DFT results

DFT-PBEsol predicts that δ-WN has a density of states within about 0.2 eV of the Fermi level of 0.517 states/eV per atom and a mean Fermi velocity of 7.012 10⁵ m/s.
PET-MAD-S 1.6+D3(BJ) (machine-learned potential) gives O3-NaCoO2 (+3% [1-100] uniaxial strain) a volume of 9.3 Å³ per atom.
DFT (LDA) predicts that trigonal MgPbSSe [P3m1] has a lowest optical phonon at the zone centre (negative if imaginary) of 24.39 cm⁻¹.
MACE-MPA-0 (machine-learned potential) gives cubic La3GdPt4Bi4 [P-43m] (+0.75% [001] uniaxial strain) an energy relative to the unstrained cell of 0.452 meV/atom and a uniaxial stress, positive in tension of 0.689 GPa.